First-principles data

amorphous SiO2 with 4.1 OH per nm², band of the bend of OH bonded to Si (mixed with the Si-O stretch of OH bonded to Si; the lower in wavenumber of 2 such; one mode per cell) at the reacting site after the step O-H* + SiMe3(NMe2) → O-SiMe2(NMe2)* + CH4, 1.5 nm² cell / rev-vdW-DF2 (remark: not checked against measurements; one small patch, and a learned potential made the glass; the product may have lower forms) / infrared intensity (per cell, field normal to the surface): 8.2 km/mol